Simulation summary

Compound  Symmetry  System  Method  Remark  Result
gas-phase reaction SiF3(NHiPr) → SiF3(NH2) + propene  -  -  transition-state theory on ωB97M-V//PBE0-D3(BJ)  not checked against measurements  log10 of the high-pressure-limit unimolecular rate constant k∞ in s⁻¹ at 200 °C -19.8; log10 of the high-pressure-limit unimolecular rate constant k∞ in s⁻¹ at 300 °C -14.0; log10 of the high-pressure-limit unimolecular rate constant k∞ in s⁻¹ at 400 °C -9.9
WN  Pm-3m  point defect Ag_{W}  r2SCAN  not checked against measurements  heat of solution of silver (references: bulk Ag and bulk W) 4.65 eV
Al(CH3)2 + SiCl4 abstraction channel of the gas-phase Al(CH3)2Cl + SiCl3 reaction  -  -  PBE0-D3(BJ) on a saddle from the learned potential OrbMol-v2  not checked against measurements; DFT didn't confirm this saddle  electronic energy of the doublet transition state relative to the separated reactants -1.9 kJ mol⁻¹
a free-standing (101) film of 8 cation layers cut from polar orthorhombic (Pca21) ZrO2  -  polar axis c, with 1 × (O replaced by 2 F) on each face per 37 Å² cell, faces named by its polarization as cut  LDA on r²SCAN+rVV10 geometries  not checked against measurements  bulk energy of the parent phase with respect to monoclinic P21/c bulk 40.1 meV per cation